Calculated properties

Task: estimate the GGA-PBE result for Os<sub>5</sub>Y<sub>2</sub>B<sub>2</sub> (space group R-3m, rhombohedral).
Answer: density 14.04 g/cm³, energy above competing phases 93 meV/atom, cohesive energy 7.25 eV/atom and states at Fermi level 0.96 per eV per atom

Task: estimate the r²SCAN result for WSrKRbO<sub>5</sub> (space group Ama2, orthorhombic).
Answer: formation energy -2.44 eV/atom

Q: What does HSEsol give for GeS<sub>2</sub> (space group Fdd2, orthorhombic)?
A: The computed band gap is 3.63 eV.
Experimentally, GeS2 (amorphous) has an optical gap of 3.15 eV.

Task: estimate the r²SCAN result for HfAuKTe<sub>3</sub> (space group P2<sub>1</sub>/m, monoclinic).
Answer: density 7.16 g/cm³, energy above competing phases -5 meV/atom and cohesive energy 3.79 eV/atom

Task: estimate the GGA-PBE result for Cs2Tl7I9 (space group C2/m).
Answer: net magnetic moment 0.00 μB/atom

Task: estimate the r²SCAN result for IrCoDy<sub>2</sub>O<sub>6</sub> (space group P2<sub>1</sub>/c, monoclinic).
Answer: volume 10.9 Å³/atom

Task: estimate the r²SCAN result for KSiBO<sub>4</sub> (space group C2, monoclinic).
Answer: formation energy -2.73 eV/atom

Task: estimate the r²SCANh result for InHf2SbO8 (space group P2).
Answer: formation energy -2.75 eV/atom